[r2SCAN] VTiZr4N6 (Amm2): calculated energy gap = 0.0 eV
[HISS] FeMnCo2Ni8 (P-31m): calculated energy gap = 0.0 eV